Simulation summary

crystal; symmetry; system; theory; remark; formation energy [eV]
LaHo3S6; P21/m; neutral La vacancy, La-rich; DFT (r2SCAN); -; 8.9
Li2CdPb; Fm-3m; neutral Cd vacancy, Cd-rich; DFT (r2SCAN); -; 0.5
monoclinic CaH2P2O7 (calcium dihydrogen diphosphate); C2/c; neutral O vacancy defect, 8f position, fractional coordinates 0.19, 0.17, 0.17, oxygen-rich environment; DFT (r2SCAN); -; 3.9
Cs2AuBr; P4/mmm; neutral Au vacancy, Au-rich; r²SCAN+rVV10; -; 0.8
BaLa2MnS5; I4/mcm; neutral Mn vacancy, Mn-rich; DFT (r2SCAN); -; 3.5
hexagonal LaIrIn; P-62m; neutral In vacancy defect, In-rich limit; DFT (r2SCAN); -; 1.8
cubic RhPSe; P2_13; neutral Se vacancy defect, Se-rich limit; DFT (r2SCAN); -; 3.7
rhombohedral Ba2CaB6O12; R-3; neutral O vacancy defect, 18f position, fractional coordinates 0.04, 0.21, 0.41, oxygen-rich environment; DFT (r2SCAN); -; 5.8
ScF3; Pm-3m; neutral F vacancy, F-rich; DFT (r2SCAN); -; 6.8
SrSn2As2; R-3m; neutral As vacancy, As-rich; r²SCAN+rVV10; -; 2.4
tetragonal AgZn2GaSe4; I-42m; neutral Ga vacancy defect, Ga-rich limit; DFT (r2SCAN); -; 4.0
TaO2; I41/a; neutral O vacancy, site 16f at 0.1 0.4 0.01, O-rich; DFT (r2SCAN); -; 6.2
hexagonal WRu7; P-6m2; neutral Ru vacancy defect, Ru-rich chemical potentials, position 3j, (x, y, z) = (0.5, 0.5, 0); DFT (r2SCAN); -; 2.9
orthorhombic NdCrS3; Pnma; neutral S vacancy defect, S-rich growth conditions, 4c site at fractional coordinates (0.48, 0.25, 0.11); DFT (r2SCAN); -; 2.8
orthorhombic La3Ir; Pnma; neutral Ir vacancy defect, Ir-rich limit; DFT (r2SCAN); -; 2.4
tetragonal LaB2C2; P4/mbm; neutral La vacancy defect, La-rich limit; DFT (r2SCAN); -; 3.5
ilmenite-type LN; -; neutral O vacancy defect, O-rich limit; DFT (r2SCAN); -; 5.8
U3Ir3Sb4; I-43d; neutral Sb vacancy, Sb-rich; DFT (r2SCAN); Another defect let the crystal relax to a form that is 4 meV per atom lower, so the crystal may be unstable, though in a metal so small a gain may come from the sampling of k-points; 2.3
tetragonal InPS4; I-4; neutral P vacancy defect, P-rich limit; DFT (r2SCAN); -; 3.3
Heusler Co2FeGa; -; neutral Ga vacancy defect, Ga-rich limit; DFT (r2SCAN); ends as Co on Ga's site beside a vacancy of Co; 1.9
monoclinic Sr2Bi2O2Te3; C2/m; neutral Sr vacancy defect, Sr-rich limit; r²SCAN+rVV10; -; 6.4
orthorhombic SrAl2(PO4)2F2; P2_12_12_1; neutral P vacancy defect, 4a position, fractional coordinates 0.03, 0.53, 0.5, phosphorus-rich environment; DFT (r2SCAN); -; 13.5
orthorhombic Sc3Co2Ge3; Cmcm; neutral Ge vacancy defect, 8f position, fractional coordinates 0, 0.12, 0.04, germanium-rich environment; DFT (r2SCAN); -; 2.8
monoclinic VO(SeO3) (vanadyl selenite); P2_1/c; neutral vanadium vacancy defect, V-rich limit; r²SCAN+U; -; 8.6